Calculated properties

According to r2SCAN meta-GGA, Ag$_3$SnP$_7$ (P2$_1$/m) (+1% biaxial strain in the (001) plane) has an electron band mass of 0.38 mₑ.
According to MACE-MPA-0 (machine-learned potential), TaVS$_5$ (I4mm) (at 0.5 GPa) has an average volume per atom of 32.2 Å3/atom.
At the r2SCAN meta-GGA level, BaSrBi4O12 (P2/m) shows a calculated E$_g$^dir of 1.825 eV.
According to r2SCAN meta-GGA, Cd$_2$Zn$_2$S$_3$Se (P3m1) has an average volume per atom of 23.2 Å3/atom.